crystal, symmetry, experiment, functional, remark, result
PbGeO3, "R-3, rhombohedral", "PbGeO3 (phase not stated): optical gap = 3.94 eV (powder, nanostructure, flower-like microstructures of nanorods 100-300 nm wide, optical absorption edge)", hybrid DFT (HSE06), -, calculated band gap 3.85 eV
AgZn7Ni8O16, "R-3m, rhombohedral", -, hybrid DFT (HSE06), the magnetic order is undecided, magnetization M 0.09 μB per atom